r2SCAN meta-GGA predicts that neutral H in an interstitial position (Hᵢ) in BaIrPdO₆ (space group P312) (27 atoms/cell) has a calculated widest gap in the density of states around EF of 0.262 eV and a calculated ε(lowest unoccupied) − ε(highest occupied) of 0.262 eV.

SevenNet-l3i5 (machine-learned potential) gives the (010) face of Cu₂CdIn₂Se₅ (space group Cm) (6.2 Å thick layer) a γ_surf of 0.32 J/m^2.

HSEsol gives a (101) surface slab of NbRh (about 11 Å thick, with vanadium in place of the outermost niobium) a density of electronic states g(E) within roughly 0.2 eV on either side of the Fermi level of 0.520 states/eV per atom, a spin polarization near the Fermi level of 15.07 % and a maximum local spin moment of 2.267 μ_B.

r2SCAN+rVV10 gives the (100) surface of Tl2MnSiSe4 (space group I-42m) (4.0 Å film) (remark: not the ground state; doubtful: it includes the strain energy of another functional's geometry) a γ_surf of 0.36 J/m^2.